Calculated properties

## RbSb(010) surface (space group P2₁/c, #14), film thickness 14.3 Å
hybrid DFT (HSE06) results
calculated VBM–CBM gap: 0.00 eV
experimental value: bulk RbSb (P212121): band gap = 0.88 eV